Calculated properties

amorphous oxide of In and Ga in the atomic ratio 3:1, Ga atom (bonded to 5 O; 3.92 Å from the defect) at an O vacancy (charge +2; the missing O was bonded to 2 In and 1 Ga; nearest metals In at 2.3 Å, Ga at 2.3 Å, In at 2.4 Å, Ga at 3.2 Å and In at 3.4 Å) by HSE06 on r2SCAN geometries (remark: such values missed their lab check; a learned potential made the glass; includes a lasting rearrangement of the glass; the sign means little, as η is near 1) → ⁷¹Ga NMR quadrupolar coupling parameter C_Q 10.6 MHz
amorphous oxide of In and Ga in the atomic ratio 1:5, Ga atom (bonded to 4 O; 3.46 Å from the defect) at interstitial H (charge -1; as H on metal; nearest metals Ga at 1.5 Å, In at 2.3 Å, Ga at 2.3 Å, Ga at 3.5 Å and Ga at 3.5 Å) by r²SCAN (remark: such values missed their lab check; a learned potential made the glass; usually not the lowest form at this charge; includes a lasting rearrangement of the glass) → ⁷¹Ga NMR quadrupolar coupling parameter C_Q 17.7 MHz, asymmetry parameter η of the electric field gradient tensor 0.33
amorphous oxide of In and Ga in the atomic ratio 2:1, Ga atom (bonded to 5 O; 2.82 Å from the defect) at an O vacancy holding one H (charge +1; as H on metal; the missing O was bonded to 1 In and 2 Ga; nearest metals In at 1.6 Å, Ga at 1.9 Å, Ga at 3.2 Å, In at 3.2 Å and Ga at 3.3 Å) by HSE06 on r2SCAN geometries (remark: such values missed their lab check; a learned potential made the glass; includes a lasting rearrangement of the glass) → ⁷¹Ga NMR quadrupolar coupling parameter C_Q 17.0 MHz
amorphous oxide of Ga and Zn in the atomic ratio 1:1, Ga atom (bonded to 4 O; 2.99 Å from the defect) at an O vacancy with one H 2.2 Å away (charge -1; as H on metal; the missing O was bonded to 2 Ga and 2 Zn; the metals nearest to the vacant site are Ga at 1.4 Å, Ga at 1.6 Å, Zn at 2.1 Å, Zn at 2.6 Å and Zn at 2.7 Å) by LAK on r2SCAN geometries (remark: such values missed their lab check; a learned potential made the glass; metals trap two of the electrons) → ⁷¹Ga NMR quadrupolar coupling parameter C_Q -18.2 MHz
amorphous In-Ga-Zn oxide (In:Ga:Zn = 1:3:6), Ga atom (bonded to 4 O; 3.96 Å from the defect) at an O vacancy with one H 2.4 Å away (charge -1; as H on metal; the missing O was bonded to 2 In, 1 Ga and 1 Zn; the metals nearest to the vacant site are In at 1.7 Å, Ga at 1.9 Å, Zn at 2.3 Å, In at 2.6 Å and Zn at 3.4 Å) by LAK on r2SCAN geometries (remark: such values missed their lab check; a learned potential made the glass; it may ionize in a larger cell; metals trap two of the electrons, and in HSE06 such forms are almost never as stable as charge +1) → ⁷¹Ga NMR quadrupolar coupling parameter C_Q -25.7 MHz
amorphous Ga-Zn oxide (Ga:Zn = 5:1), Ga atom (bonded to 4 O; 3.30 Å from the defect) at interstitial H (charge -1; as H on metal; nearest metals Ga at 1.6 Å, Ga at 2.3 Å, Ga at 2.8 Å, Ga at 2.9 Å and Zn at 3.0 Å) by r²SCAN (remark: such values missed their lab check; a learned potential made the glass; usually not the lowest form at this charge) → ⁷¹Ga NMR quadrupolar coupling parameter C_Q -14.2 MHz, asymmetry parameter η of the electric field gradient tensor 0.78
amorphous In-Ga-Zn oxide (In:Ga:Zn = 2:3:1), Ga atom (bonded to 5 O; 3.92 Å from the defect) at an O vacancy (charge 0; the missing O was bonded to 1 In and 2 Ga; nearest metals Ga at 1.5 Å, In at 1.9 Å, Ga at 2.4 Å, Ga at 3.3 Å and Ga at 3.7 Å) by HSE06 on r2SCAN geometries (remark: such values missed their lab check; a learned potential made the glass) → ⁷¹Ga NMR quadrupolar coupling parameter C_Q -37.3 MHz
amorphous In-Ga oxide (In:Ga = 1:2), Ga atom (bonded to 5 O; 3.81 Å from the defect) at interstitial H (charge -1; as a hydroxyl; nearest metals Ga at 2.4 Å, Ga at 2.6 Å, In at 2.7 Å, Ga at 2.9 Å and In at 2.9 Å) by HSE06 on r2SCAN geometries (remark: such values missed their lab check; a learned potential made the glass; metals trap two of the electrons, and in HSE06 such forms are almost never as stable as charge +1; includes a lasting rearrangement of the glass) → ⁷¹Ga NMR quadrupolar coupling parameter C_Q 12.0 MHz